Within r2SCAN meta-GGA, Sr$_{4}$Ge$_{5}$Si$_{2}$ (space group P2/m) is found to have a Si–Si nearest-neighbor distance of 2.34 angstrom, a nearest-neighbour bond length d(Ge–Si) of 2.44 angstrom, a Ge–Ge nearest-neighbor distance of 2.58 angstrom and a nearest-neighbour bond length d(Sr–Ge) of 3.23 angstrom.

Within r2SCAN meta-GGA, Cu$_{4}$Si (space group I4/m) is found to have a wavelength at the reflectance minimum of 530 nm and a reflectance at the dip of 48 %.

Within r2SCAN meta-GGA, Ba3Pb2BiO9 (space group P-1) is found to have a Drude plasma frequency of 2.85 eV, a √⟨v_F²⟩ of 8.69 ×10⁵ m/s, a figure of merit ρ$_{0λ}$ of 54.3 ×10⁻¹⁶ Ω m², a smallest intraband plasma frequency of 2.64 eV, an ω$_{p}$,max of 3.01 eV and a resistivity–mean free path product along the best axis of 49.3 ×10⁻¹⁶ Ω m².

Within r2SCAN meta-GGA, YRh4In3 (space group R-3m) is found to have an unscreened Drude plasma energy of 3.54 eV, a lowest bare plasma energy over all polarisations of 2.58 eV, a lowest plasmon frequency of 13.27 eV, a solar-weighted absorptance of an optically thick sample of 48 %, a visible light transmittance of a 10 nm film of 28 % and a hyperbolic spectral bandwidth Δ(ħω) of 0.00 eV.

Cd$_{2}$Mg$_{6}$Ba (space group P4/mmm) was studied in r2SCAN meta-GGA, where its occupation n_5p per Ba atom equals 6.0, its Ba 5p-band center vs. E$_{F}$ (occupied states) equals -13.91 eV, its occupation n_4d per Cd atom equals 10 and its Cd 4d-band center vs. E$_{F}$ (occupied states) equals -9.08 eV.

Within r2SCAN meta-GGA, AlZn$_{3}$Y$_{3}$ (space group C2/m) is found to have a Drude plasma frequency of 2.60 eV, a √⟨v_F²⟩ of 2.67 ×10⁵ m/s, a figure of merit ρ$_{0λ}$ of 21.2 ×10⁻¹⁶ Ω m², a smallest intraband plasma frequency of 2.11 eV, an ω$_{p}$,max of 3.07 eV and a resistivity–mean free path product along the best axis of 16.4 ×10⁻¹⁶ Ω m².

Sc3GaTe2 (space group C2/m) was studied in r2SCAN meta-GGA, where its unscreened Drude plasma energy equals 2.03 eV, its lowest bare plasma energy over all polarisations equals 1.89 eV, its lowest plasmon frequency equals 15.98 eV, its solar-weighted absorptance of an optically thick sample equals 56 %, its visible light transmittance of a 10 nm film equals 38 % and its hyperbolic spectral bandwidth Δ(ħω) equals 0.00 eV.

RuCuBa$_{2}$O$_{6}$ (space group I4/mmm) was studied in r2SCAN+U, where its nearest-neighbour bond length d(Ru–O) equals 1.91 angstrom, its nearest-neighbour bond length d(Cu–O) equals 1.98 angstrom and its nearest-neighbour bond length d(Ba–O) equals 2.78 angstrom.

PtIrCa (space group Imma) was studied in r2SCAN meta-GGA, where its mean ε2 over 800–2500 nm (interband only, no Drude term) equals 49.

SmRu3B2 (space group P6/mmm) was studied in r2SCAN meta-GGA, where its hyperbolic spectral bandwidth Δ(ħω) equals 0.00 eV and its mean ε2 over 800–2500 nm (interband only, no Drude term) equals 46.

Within r2SCAN meta-GGA, SrCl$_{2}$F$_{8}$ (space group I422) is found to have a magnitude of the Cl quadrupole coupling constant of 155 MHz, a highest ν$_{NQR}$(Cl) of 77.3 MHz, an electric field gradient V$_{zz}$ at F of 23.4 ×10²¹ V/m² and an asymmetry parameter of the electric field gradient at F of 0.06.

Within r2SCAN meta-GGA, GdGePd2 (space group Pnma, orthorhombic) is found to have a magnetization M of 1.80 μ_B/atom.

TiAg$_{3}$CsSe$_{4}$ (space group P$\bar{4}$3m) was studied in r2SCAN+rVV10, where its nearest-neighbour bond length d(Ti–Se) equals 2.39 angstrom, its nearest-neighbour bond length d(Ag–Se) equals 2.71 angstrom and its nearest-neighbour bond length d(Cs–Se) equals 3.25 angstrom.

BaCa2Al9 (space group R-3m) was studied in r2SCAN meta-GGA, where its Ba 5d partial density of states at the Fermi level per eV per Ba atom equals 0.55, its Ca 3d partial density of states at the Fermi level per eV per Ca atom equals 0.37 and its Al 3p partial density of states at the Fermi level per eV per Al atom equals 0.33.

calcium-ferrite-type CaGa2O4 (space group Pnma) was studied in r2SCAN meta-GGA, where its m$_{e}$* (DOS) equals 0.32 m₀, its N$_{c}$ at 300 K equals 4.6e+18 cm⁻³, its energy separation between the two lowest conduction bands equals 1.20 eV, its effective mass of holes equals 4.5 m₀, its density-of-states mass m$_{d}$* for holes equals 11 m₀ and its effective density of states for holes at T = 300 K equals 9.1e+20 cm⁻³.

Al$_{2}$InY$_{6}$ (space group Immm) was studied in r2SCAN meta-GGA, where its ε$_{1}$ at 633 nm equals -4.2 and its optical dielectric constant (imaginary part, 633 nm) equals 15.